r2SCAN-D4/SMD//B3LYP-D4 gives Si–N bond cleavage in Si(NH2)F2-N(SiH3)2 (a silicon nitride cluster model) by OH⁻ with N(CH3)4⁺ in aqueous solution (microsolvated by 3 additional H2O, c(preassociated etchant) = 1 mol/L, competing associative path, not the lowest path found) (remark: this method missed its lab check; ωB97M-V's Si-N barriers are far below those from measured etch rates) a Gibbs energy barrier at 25 °C (largest rise from the reactants or any minimum reached first) of 59.0 kJ/mol.
PBE0-D3(BJ)/SMD//B3LYP-D4 gives ethylenediamine-assisted hydrolysis of the Si–O bond in Si(OSiH3)3-OH (SiO2 cluster model) in aqueous solution (3 extra explicit H2O, [etchant] = 1 M, associative pathway) (remark: this method missed its lab check) a Gibbs energy barrier at 25 °C (largest rise from the reactants or any minimum reached first) of 64.7 kJ/mol and a log10 of the Eyring rate per bond in s⁻¹ (25 °C, 1 mol/L of etchant) of 1.5.
ωB97M-V/SMD//B3LYP-D4 predicts that In–P bond cleavage in In(OH)2(H2O)-PH2 (a cluster model of InP) by OH⁻ in aqueous solution (hydrolysis in 1 M etchant with 6 extra explicit solvent waters) (remark: this method missed its lab check; the metal has fewer neighbors than in many solids, so may react far more easily than its film; the metal may hold too few waters; ωB97M-V's barriers on metals are below measured ones) has a Gibbs energy barrier at 25 °C (largest rise from the reactants or any minimum reached first) of 99.3 kJ/mol and a log10 of the Eyring rate per bond in s⁻¹ (25 °C, 1 mol/L of etchant) of -4.6.
PBE0-D3(BJ)/SMD//B3LYP-D4 predicts that acid hydrolysis of the Si–N bond in the SiCN cluster model SiF3-NHSi(CH3)3 by aqueous H3O⁺ (3 extra explicit H2O, [etchant] = 1 M, associative pathway) (remark: this method missed its lab check; probably too high, as the hydronium must stay beside the bond; ωB97M-V's Si-N barriers are far below those from measured etch rates) has a Gibbs energy barrier at 25 °C (largest rise from the reactants or any minimum reached first, even off the path) of 52.0 kJ/mol and a log10 of the Eyring rate per bond in s⁻¹ (25 °C, 1 mol/L of etchant) of 3.7.
ωB97M-V/C-PCM//B3LYP-D4 gives the breaking of the Cd-Se bond in a cluster model of CdSe, Cd(OH)(H2O)2-SeH, on reaction with HBr in the aqueous phase (route starting with metal binding of the new group, in 1 M pre-associated etchant with 3 extra explicit solvent waters) (remark: this method missed its lab check; the metal has fewer neighbors than in many solids, so may react far more easily than its film; the metal may hold too few waters; ωB97M-V's barriers on metals are below measured ones) a Gibbs energy barrier at 25 °C (largest rise from the reactants or any minimum reached first) of 51.1 kJ/mol and a log10 of the Eyring rate per bond in s⁻¹ (25 °C, 1 mol/L of preassociated etchant) of 3.8.
ωB97M-V/SMD//B3LYP-D4 gives the aqueous cleavage of the Sn-O bond of Sn(OH)F2-OSn(OH)3 (a cluster model of SnO2) by H2O2 (keeping its O-O bond) (3 further explicit waters, etchant at 1 mol/L, a path on which the metal first binds the new group) (remark: this method missed its lab check; rough, as its top isn't a saddle; the metal has fewer neighbors than in many solids, so may react far more easily than its film; the metal may hold too few waters; ωB97M-V's barriers on metals are below measured ones; forms with a further bridge, which can be much lower, were left out) a Gibbs energy barrier at 25 °C (largest rise from the reactants or any minimum reached first, even off the path) of 58.7 kJ/mol and a log10 of the Eyring rate per bond in s⁻¹ (25 °C, 1 mol/L of etchant) of 2.5.
LC-ωPBE-D3(BJ)/SMD//B3LYP-D4 gives NH3-assisted hydrolysis of the Si–N bond in the silicon nitride cluster model Si(NHSiH3)F2-NHSiH3 in aqueous solution (3 additional explicit water molecules, 1 M etchant, associative pathway, not the lowest path found) (remark: this method missed its lab check; ωB97M-V's Si-N barriers are far below those from measured etch rates) a Gibbs energy barrier at 25 °C (largest rise from the reactants or any minimum reached first) of 41.8 kJ/mol.
LC-ωPBE-D3(BJ)/SMD//B3LYP-D4 predicts that the reaction in which two HF molecules split the Si–C bond of Si(OH)F2–CH3 (a cluster model of a low-dielectric-constant organosilicate) in water (microsolvated by 3 additional H2O, c(preassociated etchant) = 1 mol/L, competing associative path, not the lowest path found) (remark: this method missed its lab check) has a Gibbs energy barrier at 25 °C (largest rise from the reactants or any minimum reached first) of 150.6 kJ/mol.
r2SCAN-D4/SMD//B3LYP-D4 predicts that the aqueous oxidation of the Ge-Si bond of Ge(OH)2-Si on an edge of a ten-atom cage cut from silicon and capped with H, as on a (100) face, with Si elsewhere (a cluster model of SiGe) by H2O2 (1 M etchant, +3 explicit H2O, multi-step oxidation) (remark: this method missed its lab check; ωB97M-V's barriers for Ge and SiGe are far above those from measured etch rates) has a Gibbs energy barrier at 25 °C (largest rise from the reactants or any minimum reached first) of 61.6 kJ/mol and a log10 of the Eyring rate per bond in s⁻¹ (25 °C, 1 mol/L of etchant) of 2.0.
PBE0-D3(BJ)/SMD//B3LYP-D4 predicts that AcOOH oxidation in aqueous medium of the Ge–Si bond in a cluster mimicking SiGe beneath a native oxide film (Ge(OSiH3)3-SiH3) (with 3 more explicit water molecules and 1 mol dm⁻³ etchant, oxidation in more than one step, not the most favourable route found) (remark: this method missed its lab check; ωB97M-V's barriers for Ge and SiGe are far above those from measured etch rates) has a Gibbs energy barrier at 25 °C (largest rise from the reactants or any minimum reached first) of 60.6 kJ/mol.
ωB97M-V/C-PCM//B3LYP-D4 predicts that the aqueous cleavage of the Si-O bond of SiF3-OSi(OH)3 (a cluster model of SiO2) by acid hydrolysis with H3O⁺ (1 further explicit water, etchant at 1 mol/L, an alternative to the lowest path found, associative path) (remark: this method missed its lab check; with so few waters the barrier may be far off) has a Gibbs energy barrier at 25 °C (largest rise from the reactants or any minimum reached first) of 100.8 kJ/mol.
PBE0-D3(BJ)/SMD//B3LYP-D4 predicts that the aqueous cleavage of the In-P bond of In(OH)2(H2O)-PH2 (a cluster model of InP) by HF (6 further explicit waters, etchant at 1 mol/L, a path on which the metal first binds the new group) (remark: this method missed its lab check; the metal has fewer neighbors than in many solids, so may react far more easily than its film; the metal may hold too few waters; ωB97M-V's barriers on metals are below measured ones) has a Gibbs energy barrier at 25 °C (largest rise from the reactants or any minimum reached first, even off the path) of 88.0 kJ/mol and a log10 of the Eyring rate per bond in s⁻¹ (25 °C, 1 mol/L of etchant) of -2.6.
r2SCAN-D4/SMD//B3LYP-D4 gives F⁻ attack on SiH2(OH)-H in water with cleavage of the Si–H bond (3 extra explicit H2O, [etchant] = 1 M, associative pathway) (remark: this method missed its lab check) a Gibbs energy barrier at 25 °C (largest rise from the reactants or any minimum reached first) of 75.5 kJ/mol and a log10 of the Eyring rate per bond in s⁻¹ (25 °C, 1 mol/L of etchant) of -0.4.
PBE0-D3(BJ)/SMD//B3LYP-D4 predicts that the aqueous cleavage of the Si-O bond of SiH(SiH3)2-OH (a cluster model of silicon) by water (helped by H3PO4) (3 extra explicit H2O, [etchant] = 1 M, associative pathway) (remark: this method missed its lab check) has a Gibbs energy barrier at 25 °C (largest rise from the reactants or any minimum reached first) of 63.7 kJ/mol and a log10 of the Eyring rate per bond in s⁻¹ (25 °C, 1 mol/L of etchant) of 1.6.
LC-ωPBE-D3(BJ)/SMD//B3LYP-D4 gives the aqueous reaction of the H2PO4⁻ anion with Zn(OH)(H2O)2-OZn(OH)(H2O)2 (a model cluster for oxides of In, Ga, Zn or Sn, including IGZO and ITO) that breaks the Zn-O bond (3 extra explicit H2O, [etchant] = 1 M, incoming ligand coordinates to the metal first) (remark: this method missed its lab check; the metal has fewer neighbors than in many solids, so may react far more easily than its film; the metal may hold too few waters; ωB97M-V's barriers on metals are below measured ones; forms with a further bridge, which can be much lower, were left out) a Gibbs energy barrier at 25 °C (largest rise from the reactants or any minimum reached first) of 19.3 kJ/mol and a log10 of the Eyring rate per bond in s⁻¹ (25 °C, 1 mol/L of etchant) of 9.4.
r2SCAN-D4/SMD//B3LYP-D4 predicts that H3PO4-assisted hydrolysis of the Si–N bond of SiH-NH at a corner of the Si4(NH)6 cage (silicon nitride cluster model, other corners H-terminated) in aqueous solution (3 additional explicit water molecules, 1 M etchant, associative pathway, not the lowest path found) (remark: this method missed its lab check; ωB97M-V's Si-N barriers are far below those from measured etch rates) has a Gibbs energy barrier at 25 °C (largest rise from the reactants or any minimum reached first) of 19.9 kJ/mol.
ωB97M-V/SMD//B3LYP-D4 predicts that Al–N bond cleavage in AlF2(H2O)-NHAl(OH)2(H2O) (a cluster model of AlN) by HF2⁻ in aqueous solution (3 extra explicit H2O, [etchant] = 1 M, incoming ligand coordinates to the metal first) (remark: this method missed its lab check; the metal has fewer neighbors than in many solids, so may react far more easily than its film; the metal may hold too few waters; ωB97M-V's barriers on metals are below measured ones; forms with a further bridge, which can be much lower, were left out) has a Gibbs energy barrier at 25 °C (largest rise from the reactants or any minimum reached first) of 35.4 kJ/mol and a log10 of the Eyring rate per bond in s⁻¹ (25 °C, 1 mol/L of etchant) of 6.6.
PBE0-D3(BJ)/SMD//B3LYP-D4 predicts that the breaking of the Ga-N bond in a cluster model of GaN, Ga(NH2)2(NH3)-NHGa(NH2)2(NH3), on reaction with HF in the aqueous phase (alternative path (not the lowest found) with the incoming ligand adding to the metal first, 3 extra explicit waters, 1 M etchant) (remark: this method missed its lab check; the metal has fewer neighbors than in many solids, so may react far more easily than its film; the metal may hold too few waters; ωB97M-V's barriers on metals are below measured ones; forms with a further bridge, which can be much lower, were left out) has a Gibbs energy barrier at 25 °C (largest rise from the reactants or any minimum reached first) of 65.9 kJ/mol.
PBE0-D3(BJ)/SMD//B3LYP-D4 gives water attack on cluster-modeled In2O3 (In(OH)2(H2O)-OIn(OH)2(H2O)) with In-O bond rupture in aqueous solution (hydrolyzed in pure water, 3 more waters included explicitly) (remark: this method missed its lab check; the metal has fewer neighbors than in many solids, so may react far more easily than its film; the metal may hold too few waters; ωB97M-V's barriers on metals are below measured ones; forms with a further bridge, which can be much lower, were left out) a Gibbs energy barrier at 25 °C (largest rise from the reactants or any minimum reached first) of 25.1 kJ/mol and a log10 of the Eyring rate per bond in s⁻¹ (25 °C, in pure water) of 8.4.
ωB97M-V/C-PCM//B3LYP-D4 gives Ti–O bond cleavage in Ti(OH)F2-OTi(OH)3 (a cluster model of TiO2) by HF2⁻ in aqueous solution (alternative path (not the lowest found) with the incoming ligand adding to the metal first, 3 extra explicit waters, 1 M etchant) (remark: this method missed its lab check; the metal has fewer neighbors than in many solids, so may react far more easily than its film; the metal may hold too few waters; ωB97M-V's barriers on metals are below measured ones; forms with a further bridge, which can be much lower, were left out) a Gibbs energy barrier at 25 °C (largest rise from the reactants or any minimum reached first) of 72.4 kJ/mol.
ωB97M-V/SMD//B3LYP-D4 gives Ge-H cleavage, GeH(SiH3)2-H cluster for SiGe, water assisted by NH3, aqueous (3 extra explicit H2O, [etchant] = 1 M, direct route, no adduct) (remark: this method missed its lab check; ωB97M-V's barriers for Ge and SiGe are far above those from measured etch rates) a Gibbs energy barrier at 25 °C (largest rise from the reactants or any minimum reached first) of 146.5 kJ/mol, a log10 of the Eyring rate per bond in s⁻¹ (25 °C, 1 mol/L of etchant) of -12.9 and a log10 of the second-order Eyring rate constant per bond in L mol⁻¹ s⁻¹ (25 °C, dilute limit) of -12.9.
PBE0-D3(BJ)/SMD//B3LYP-D4 predicts that the aqueous cleavage of the Si-O bond of Si(OSiH3)2(O⁻)-OSiH3 (a cluster model of SiO2 in an alkali) by water (helped by H3PO4) (3 further explicit waters, etchant at 1 mol/L, associative path) (remark: this method missed its lab check) has a Gibbs energy barrier at 25 °C (largest rise from the reactants or any minimum reached first) of 56.3 kJ/mol and a log10 of the Eyring rate per bond in s⁻¹ (25 °C, 1 mol/L of etchant) of 2.9.
r2SCAN-D4/SMD//B3LYP-D4 gives the aqueous cleavage of the Si-O bond of Si(OH)2-O in the ring Si(OH)2O(SiH2O)3 (a cluster model of SiO2) by OH⁻ with N(CH3)4⁺ (3 further explicit waters, etchant at 1 mol/L, its parts already together, associative path) (remark: this method missed its lab check) a Gibbs energy barrier at 25 °C (largest rise from the reactants or any minimum reached first) of 52.7 kJ/mol and a log10 of the Eyring rate per bond in s⁻¹ (25 °C, 1 mol/L of preassociated etchant) of 3.6.
ωB97M-V/C-PCM//B3LYP-D4 gives the aqueous oxidation of the Si-Si bond of Si(OH)F-Si on an edge of a ten-atom cage cut from silicon and capped with H, as on a (100) face (a cluster model of silicon) by H2O2 with HCl (3 further explicit waters, etchant at 1 mol/L, its parts already together, multistep oxidation) (remark: this method missed its lab check) a Gibbs energy barrier at 25 °C (largest rise from the reactants or any minimum reached first) of 68.5 kJ/mol and a log10 of the Eyring rate per bond in s⁻¹ (25 °C, 1 mol/L of preassociated etchant) of 0.8.